## HfRa2O4 [I4/mmm], carriers: holes
HSE06 without spin-orbit coupling, averaged at 300 K, over all directions results
mean hole mass in HSE06 without spin-orbit coupling: 1.29 mₑ